crystal  case  theory  remark  E − 0.25 E(perovskite BaTiO3) − 0.75 E(perovskite LaAlO3) [meV per formula unit]
BaTiO3-based perovskite alloy with 6 La on the Ba sublattice and 6 Al on the Ti sublattice per 8 formula units  1 SQS cell, stress = 0  DFT-LDA  not checked against measurements  103.7